{"compound": "Ca4H3F5", "space_group": "P-43m", "method": "DFT-LDA", "threshold energy for strong absorption (10 per micrometer) [eV]": 4.913, "optical reflectivity at a wavelength of 589 nm [%]": 7.311, "index of refraction at 589 nm": 1.741, "extinction coefficient k at 589 nm": 0.000, "index of refraction at 193 nm": 1.883, "extinction coefficient k at 193 nm": 0.535}
{"compound": "wurtz-stannite Ag2CdGeS4", "method": "r2SCAN meta-GGA", "threshold energy for strong absorption (10 per micrometer) [eV]": 2.743, "optical reflectivity at a wavelength of 589 nm [%]": 21.80, "index of refraction at 589 nm": 2.735, "extinction coefficient k at 589 nm": 0.200, "index of refraction at 193 nm": 2.313, "extinction coefficient k at 193 nm": 1.554}
{"compound": "CuGaTeS", "space_group": "Cc", "method": "DFT (PBEsol)", "threshold energy for strong absorption (10 per micrometer) [eV]": 1.556, "optical reflectivity at a wavelength of 589 nm [%]": 36.82, "index of refraction at 589 nm": 3.485, "extinction coefficient k at 589 nm": 1.396, "index of refraction at 193 nm": 1.830, "extinction coefficient k at 193 nm": 2.227}
{"compound": "Sc2Ge2O7", "space_group": "Fd-3m", "method": "OFR2", "threshold energy for strong absorption (10 per micrometer) [eV]": 4.636, "optical reflectivity at a wavelength of 589 nm [%]": 14.67, "index of refraction at 589 nm": 2.241, "extinction coefficient k at 589 nm": 0.000, "index of refraction at 193 nm": 2.299, "extinction coefficient k at 193 nm": 1.254, "experiment": "Sc2Ge2O7 (C2/m): refractive index = 1.847"}